Within DFT-r2SCAN, tin-119 Mössbauer spectra of La2IrSn (Cmcm) is found to have a δ(Sn) relative to CaSnO3 or SnO2 of 2.07 mm/s, an electric quadrupole splitting at the tin nucleus of 1.33 mm/s, an EFG Vzz (Sn) of -14.4 ×10²¹ V/m² and an electric field gradient asymmetry η at the tin nucleus of 0.85.
Rb2CdNiCl6 (R-3m) was studied in r2SCAN+U+rVV10, where its calculated VBM–CBM gap equals 2.78 eV.
Within DFT-r2SCAN, Ca3Ir2Sn4 (C2/m) is found to have a color coordinate L* of 73, a CIELAB a* of 2, a CIELAB yellow-blue coordinate b* of -1 and a C* of 2.
RhPdAgIn (F-43m) was studied in DFT-r2SCAN, where its formation energy per atom equals -0.30 eV/atom.